Al9Nb2Ti (Fmmm, orthorhombic) was studied in GGA-PBEsol, where its frequency of the lowest Γ-point optical mode (negative values denote imaginary frequencies) equals 126.9 1/cm.
chalcopyrite GaCuTe2 (under uniaxial strain of +2% in the [100] direction) was studied in r²SCAN, where its cell volume per atom equals 27.5 Å3/atom.